compound, space group, theory, remark, enthalpy of formation [eV atom⁻¹]
As2MgSi, Pna21, PBE+D3(BJ), -, -0.27
intermetallic NdAuPb, P63/mmc, r2SCAN+D3(BJ), doubtful: it includes the strain energy of another functional's geometry, -0.68